Simulation summary

PET-OMat-S (machine-learned potential) run on orthorhombic V3W3Cr2 intermetallic in Immm finished: formation energy per atom = -0.05 eV per atom
r2SCAN+D3(BJ)-ATM run on YScCS in R3m, (11-20) surface, 5.3 Å film finished: electron affinity (EA) = 2.89 eV
PET-OMat-S+D3(BJ) (machine-learned potential) run on CsH in P-6m2, neutral H vacancy, 36-atom cell, Cs-rich finished: formation energy E_f = 0.29 eV
r²SCAN run on BaZnSe2 in P42/m, Sb substituting for Zn, 1 in 8 finished: ΔE_sub = 1.99 eV